DFT results

HSE run on α-quartz SiO₂, selenium-on-oxygen substitution, spin state with total moment 2 μB for defect charge +2 and 1 μB for defect charge +1, metastable form of the defect at charge +2 (remark: the carrier changes its orbital on the way; one vibration describes it poorly; such barriers missed their lab check, and real ones can be far lower) finished: classical activation energy for hole capture at charge +1, from the CC diagram = 0.59 eV
transition-state theory on optB88-vdW//r2SCAN+rVV10 run on a-Al₂O₃ with an OH site density of 7.2 sites/nm², reaction O-[C3H9Si]* + Hf(NMe2)4 → O-Hf(NMe2)3* + [C3H9Si]NMe2 (Hf(NMe2)4 = tetrakis(dimethylamido)hafnium) at a full inhibitor layer of (dimethylamino)trimethylsilane (bound by SiMe3(NMe2) + H* → SiC3H9* + C2H7N; 2.7 per nm²), 10 Pa gas pressure, 1.11 nm² cell (remark: not checked against measurements; from a constrained structure, not a true saddle; one patch of a glass that a learned potential made; the slab has a lower form; the true top may be higher; with estimated vibrations) finished: lg(r_net / s⁻¹) per site, competing pathways excluded, T = 150 °C = -21.4, lg(r_net / s⁻¹) per site, competing pathways excluded, T = 250 °C = -18.3, lg(r_net / s⁻¹) per site, competing pathways excluded, T = 350 °C = -16.2
HSE06 on r2SCAN+rVV10 geometries run on unsupported (100) nanosheet comprising 6 cationic layers of orthorhombic Pbcn-HfO₂, indices based on a 4.9 × 5.7 × 5.2 Å unit cell, F substituted for 1 O per 30 Å² on each face, 2 F per O removed (remark: this method missed its lab check; the k-mesh can miss a band edge) finished: IP (bulk VBM, average of both sides) = 9.65 eV
HSE06 on r2SCAN geometries run on InGaZnO₄ in the amorphous state, O atom (bonded to 1 In and 3 Zn; 3.32 Å from the defect) at interstitial H (charge -1; as a hydroxyl; nearest metals Zn at 2.3 Å, Zn at 2.5 Å, Ga at 2.6 Å, Zn at 2.6 Å and Ga at 2.7 Å) (remark: such values missed their lab check; a learned potential made the glass; metals trap two of the electrons, and in HSE06 such forms are almost never as stable as charge +1; the sign means little, as η is near 1) finished: ¹⁷O quadrupolar coupling constant C_Q = -2.48 MHz
CCSD(T)//ωB97X-D3(BJ) run on Br⁻ formation from gaseous CClBr₃ by electron-induced ion-pair dissociation, leaving CClBr₂⁺ (remark: not checked against measurements) finished: thermodynamic threshold energy at 0 K = 6.90 eV
PBEsol ΔSCF on r2SCAN+rVV10 geometries run on β-Si₃N₄(0001) surface with 6.0 NH₂ and 6.0 NH groups per nm², C atom (in C7H13N2Zr; bonded to 3 H and N; one of 2 alike) of the adsorbed product of the step N-Zr(C5H5)(NMe2)2* + NH3 → N-Zr(C5H5)(NH2)(NMe2)* + HNMe2 (earlier: ZrCp(NMe2)3 binds at N-H and loses NMe2 as HNMe2), adsorbate coverage of 0.67 per nm² (remark: not checked against measurements; the product may have lower forms) finished: XPS chemical shift of C 1s relative to carbon bonded to 3 H and N in gaseous cyclopentadienyl tris(dimethylamino)zirconium = -1.19 eV
rev-vdW-DF2 run on AlCpCl2 adsorbed on Al-terminated Al3Ti(110) finished: minimum adsorbate–surface Al–Ti distance = 2.69 Å, shortest bond between an Al atom of the adsorbate and an Al atom of the surface = 2.83 Å, minimum adsorbate–surface Cl–Al distance = 2.41 Å, Al–C bond distance in the adsorbate = 2.15 Å, longest C–C bond in the adsorbed species = 1.44 Å, Al–Cl bond distance in the adsorbate = 2.40 Å
PBEsol on HSE06 geometries run on wurtzite AlN, defect pair of a carbon-on-nitrogen substitution and a missing nitrogen atom, charge -1, spin 1/2, about Cs symmetry, nucleus: N with 4 Al at 1.86 to 1.91 Å, 1.9 Å from the atom with the most spin, mean of 2 alike finished: isotropic ¹⁴N hfcc = 13.7 MHz, nitrogen-14 anisotropic hyperfine parameter (A∥ − a)/2 = 1.35 MHz, spin density integrated over the atom's Voronoi cell = 0.034 electrons
RPBE on rescaled r2SCAN geometries run on Mo [Im-3m], free-standing 0.79 nm diameter [110] nanowire, 14 atoms per repeat finished: largest local magnetic moment on any atom = 0.20 μB, algebraically smallest magnetic moment on any atom (largest moment defined as positive) = -0.02 μB, sum of local magnetic moments per 14-atom cell = 1.70 μB
GGA-PBEsol run on diffusion of the As interstitial or interstitialcy along the Σ7 (321)[-111] symmetric tilt grain boundary in diamond-cubic Si, q = 0 e (remark: not checked against measurements) finished: segregation energy ΔE_seg measured from the same defect in the bulk Si lattice (negative = attractive) = -2.83 eV
r²SCAN run on monoclinic ZrO2 [P21/c], vacancy of O next to interstitial H, in its lowest form at each charge (remark: the supercell may bias an open shell's anisotropy; not checked against measurements) finished: formation energy shift per percent of tensile biaxial (001) strain, q = -2, at EF = EV = -148 meV/%, formation energy change per unit tensile strain under [100] uniaxial stress, q = -2, EF at the valence band maximum = -112 meV/%
LDA run on anatase TiO2, (101) film at -3% biaxial strain, space group C2/m, the ideal anatase cell's axes, single domain at 0 K and fixed strain (remark: the same calculation in r2SCAN+rVV10 missed its lab check) finished: out-of-plane dielectric constant between fields of ±1 MV/cm = 55.0, out-of-plane induced polarization at 1 MV/cm = 4.78 μC cm⁻², ESD (1 MV/cm, field normal to film) = 2.38 J/cm³
r2SCAN + a wind-force scattering model run on Ag [Fm-3m, No. 225], impurity-diffusion jump of one tungsten atom into a neighboring silver vacancy, d = 2.9 Å, Δ(x, y, z) = (0, 0.5, 0.5) in fractional coordinates (remark: this method missed its lab check; the functionals differ widely; not relaxed in its magnetic state) finished: electromigration wind-force coefficient K, Z*_wind × ρ, with j parallel to the jump vector (negative = force in the direction of electron flow) = -530 μΩ·cm
LC-ωPBE + transition-state theory with a kT/h prefactor run on near-interface Si dangling bond with three Si back-bonds at HfO₂/Si(001), 0.6 Å into the Si from interface 1, the upper (001) face of Si against HfO2, total charge 0, reaction: Si• + H2 → Si-H + H (remark: one path at one site in one model; the released atom ends up bonded, not free; the same calculation in HSE06 missed its lab check) finished: log10 of the forward rate constant (s⁻¹) from the ZPE-corrected barrier at 125 °C = 1.1, log10 of the forward rate constant (s⁻¹) from the ZPE-corrected barrier at 400 °C = 6.2, decadic logarithm of the ZPVE-corrected rate constant of the reverse reaction in s⁻¹ at 125 °C = 5.5, decadic logarithm of the ZPVE-corrected rate constant of the reverse reaction in s⁻¹ at 400 °C = 8.7
LAK + Landauer transport run on Σ51 (551)[1-10] symmetric tilt grain boundary in CsCl-type NiAl (remark: the same calculation in r2SCAN missed its lab check on pure metals' clean boundaries; may depend on the cell's size) finished: specific resistance = 0.487 fΩ m², 1 − T̄ (T̄ = mean electron transmission probability) = 33.6 %, area-normalised Landauer conductance, G/A = 0.6888 ×10¹⁵ S/m²
r2SCAN+rVV10 run on Mo(C₆H₆)₂(ads) on bare α-phase MoO₃(010), molecular adsorbate, areal density 0.77 nm⁻² (remark: the gap nearly closes, so it's sensitive to the cell and method; at best metastable, as a reacted form is lower in r2SCAN+rVV10) finished: deformation energy of the substrate = 0.26 eV, ΔE_def of the adsorbate = 0.02 eV, interaction term of the adsorption energy, with adsorbate and surface in their deformed geometries = -2.52 eV, dispersion component of the adsorption energy from the nonlocal correlation functional = -0.48 eV
ωB97M-V//PBE0-D3(BJ) run on gas-phase reaction ZnMe2 + H2O → ZnMe(OH) + CH4 (remark: not checked against measurements) finished: enthalpy of reaction at 298 K = -62.3 kJ/mol, reaction free energy at 298 K and 1 bar = -63 kJ/mol, reaction free energy at 500 K and 1 bar = -63 kJ/mol, reaction free energy at 700 K and 1 bar = -63 kJ/mol
PBEsol ΔSCF on r2SCAN geometries run on amorphous Al₂O₃ sandwiched between Mo(110) electrodes with 6.2 additional O atoms/nm², O atom (bonded to 2 Al at 1.73 to 1.84 Å and 1 Mg at 1.93 Å; bonded to the added Mg; 3.8 Å into the amorphous Al2O3 from the electrode's outer plane) at Mg on Al's site (2.5 Å into the amorphous Al2O3 from the electrode's outer plane) in a stack (remark: atoms' shifts narrowly missed their lab check; one small model of the interface; the stack has a lower, rebuilt form; the oxide's binding energies are probably too high) finished: O 1s core-electron binding energy (CEBE) from the Fermi level, with one-line calibration to experiment = 530.98 eV
LC-ωPBE-D3(BJ)/SMD//B3LYP-D4 with no outer waters run on the aqueous conversion of [In(SO4)(OH)(H2O)4] (octahedral, singlet, ligand bound by 1 sulfuryl O) to [In(SO4)(OH)(H2O)5] (pentagonal bipyramidal, singlet, ligand bound by 1 sulfuryl O), balanced by liquid water; ligand, in any protonation state: sulfate (remark: not checked against measurements) finished: standard Gibbs free energy change at 25 °C = 33.5 kJ/mol
r²SCAN run on IrSi [Pnma], interstitial O, another low site, O next to 2 Si and 1 Ir, 1.39 Å from the nearest ideal Si site finished: QTAIM atomic charge q(O) = -1.56 e, V_Bader(O) = 9.8 Å3
r²SCAN run on amorphous ternary oxide containing gallium and zinc in a mole ratio of 1 to 5, O atom (bonded to 5 Zn; 3.92 Å from the defect) at an O vacancy holding one H (charge +1; as H on metal; the missing O was bonded to 4 Zn; nearest metals Zn at 1.7 Å, Zn at 2.1 Å, Zn at 2.8 Å, Zn at 3.2 Å and Zn at 3.6 Å) (remark: not checked against measurements; a learned potential made the glass; includes a lasting rearrangement of the glass; without the cell's charged background, about 0.2 eV higher per unit of positive charge; with the core hole its sign may differ) finished: initial-state contribution to the O 1s binding energy shift from the average over O atoms in the defect-free film = -0.35 eV, initial-state O 1s core-level binding energy shift relative to the same atom in the defect-free structure = 0.05 eV
LAK on r2SCAN geometries run on a-In–Ga–Zn–O with cation ratio In:Ga:Zn = 4:2:3, In atom (bonded to 5 O; 3.46 Å from the defect) at an O vacancy holding one H (charge +1; as H on metal; the missing O was bonded to 1 In, 1 Ga and 1 Zn; nearest metals Ga at 1.9 Å, Zn at 2.3 Å, In at 2.6 Å, Zn at 3.0 Å and In at 3.5 Å) (remark: such values missed their lab check, which had only other elements; a learned potential made the glass) finished: ¹¹⁵In NMR quadrupolar coupling parameter C_Q = -150 MHz
optB88-vdW//rev-vdW-DF2 run on the reaction HCOOH* → CHOH* + O* on Ir(111) precovered with 11.6 F per nm², 1.03 nm² cell (remark: the same calculation in rev-vdW-DF2 missed its lab check on clean surfaces' barriers) finished: transition-state energy relative to the adsorbed reactant = 1.85 eV, reverse activation energy relative to the separately adsorbed products = 1.45 eV, change in apparent activation energy relative to the clean surface, both measured from the gas phase = -0.12 eV
RPBE//rev-vdW-DF2 run on reaction SiN(CH3)2* → N(CH3)2* + Si* on Si-terminated MnP-type RhSi(011) (axes b < a < c) (remark: the top lies below the separated reactants or products) finished: transition-state energy relative to the adsorbed reactant = -0.02 eV